Computed values

## NaFeAs (P4/nmm)
GGA-PBEsol results
volume: 17.1 Å³ per atom

## zinc silicon nitride (ZnSiN₂) (R3m)
GGA-PBEsol results
remark: doubtful
static dielectric constant: 10.7

## Cd2ZnS3 (I-4m2)
GGA-PBEsol results
volume: 22.8 Å³ per atom

## fluorite-type silica (Fm-3m)
MACE-MPA-0 (machine-learned potential) results
energy relative to the rutile structure: 953.0 meV/atom